First-principles data

crystal, case, theory, ¹¹B→¹⁰B isotope shift of the harmonic frequency for the defect's B atom [1/cm], Δω_harm (¹⁴N → ¹⁵N at an N site 2.16 Å from the defect F) [1/cm]
GaN, "Fᵢ-B(Ga) pair, charge -1, C3v symmetry, local vibrational mode: the 2nd highest of 7", r2SCAN, 3.9, -6.4